Calculations on Cu4SiCO6 (C2) with WC yield an average volume per atom of 13.8 Å3/atom.